Calculations on substitutional silver on the hafnium site (Ag(Hf)) in monoclinic HfO2 (charge 0, spin 1/2, about C1 symmetry, nucleus: Hf with 7 O at 2.04 to 2.25 Å, 3.48 Å from the atom with the most spin) with PBEsol on HSE06 geometries (remark: the isotropic part lacks core polarization) yield an isotropic component of the ¹⁷⁷Hf hyperfine tensor of -6.81 MHz and an axial part (A∥ − A_iso)/2 of the ¹⁷⁷Hf hyperfine tensor of 0.37 MHz. Calculations on F on O's site next to Y on Zr's site in HfZrO4 (Pc) (polar orthorhombic phase, Hf and Zr in alternate (001) planes, charge -1, spin 1/2, on the O site with 1 Hf and 2 Zr at a mean 2.11 Å, about C1 symmetry, nucleus: Hf with 7 O at 2.06 to 2.23 Å, 3.39 Å from the atom with the most spin) with DD-PBE0 on HSE06 geometries (remark: hardly checked against measurements for such a metal; this charge is never the stable one; the isotropic part lacks core polarization) yield an isotropic component of the ¹⁷⁷Hf hyperfine tensor of 25.9 MHz and an axial part (A∥ − A_iso)/2 of the ¹⁷⁷Hf hyperfine tensor of -0.85 MHz.